Ni1 Pd1 Pt1 Ru1 [Pmmm]; PBEsol; ρ: 14.32 g/cc; average distance from each atom to its closest neighbor: 2.661 Å; unit-cell edge length a: 3.761 Å; b lattice parameter: 3.765 Å; c-axis length: 3.778 Å; mean distance d_avg of the 12 nearest atoms from the Ru site: 2.664 Å